Simulation summary

wurtzite BeO (P63mc), F on O's site, net spin 0 μB at charge -1 and 1 μB at charge -2 by DD-r2SCAN (remark: one charge is never the lowest (negative U)) => transition level above valence band (-1/-2) 10.65 eV, transition level below conduction band (-1/-2) 1.06 eV
cubic BAs, Mn-for-B substitution, lowest-energy configuration for each charge state by DD-r2SCAN (remark: not checked against measurements) => transition level above valence band (+1/0) 0.08 eV, pressure coefficient of the transition level's height above the valence band (+1/0) 3 meV/GPa, pressure coefficient of the transition level's depth below the conduction band (+1/0) -10 meV/GPa
ZB InP, pair made of a Be-for-In substitution and a Mg-for-In substitution, lowest-energy configuration for each charge state by r²SCAN (remark: the pair may not be bound) => transition level above valence band (0/-2) 0.01 eV, pressure coefficient of the transition level's height above the valence band (0/-2) -50 meV/GPa, pressure coefficient of the transition level's depth below the conduction band (0/-2) 135 meV/GPa
zinc blende GaP (F-43m, cubic), Ca-for-Ga substitution by r2SCAN with HSE06 band edges (remark: this method missed its lab check) => transition level above valence band (0/-1) 0.48 eV, transition level below conduction band (0/-1) 1.78 eV